Computed values

With mBJ, we obtain for MgGa2SSe3 [P1] (remark: doubtful) a hole conductivity effective mass (directional harmonic mean) of 0.680 m_e.
Calculations on tetragonal Ba2CdSe2F2 [P-4m2] (+2.4% [100]/[001] shear strain) with PBEsol yield a strong-absorption onset (α = 10 μm⁻¹) of 3.077 eV, a reflectance R at λ = 589 nm of 20.63 %, a 589 nm refractive index of 2.660, a k at 589 nm of 0.096, a 193 nm refractive index of 1.611 and a k at 193 nm of 1.639.